Simulation summary

At the ωB97X-D3(BJ) level, the transition state for gas-phase oxidative addition of H2S to RhCl3 to give RhH(SH)Cl3 (on the singlet potential energy surface) shows a distance between the S and H atoms of the bond being broken of 2.44 angstrom, an order of the breaking sulfur-hydrogen bond from Mayer analysis of 0.08, a forming Rh–S bond length of 2.12 angstrom, a MBO(Rh···S) for the bond being formed of 1.33, a forming Rh–H bond length of 1.51 angstrom and a MBO(Rh···H) for the bond being formed of 0.81.